First-principles data

According to HSE12s, GeSi5 (Imm2) (at 6 GPa) has a calculated band gap of 1.0 eV.

According to MS-PBEl, Ba2FeAgO6 (Fm-3m) (remark: not the ground state) has a calculated band gap of 0.0 eV.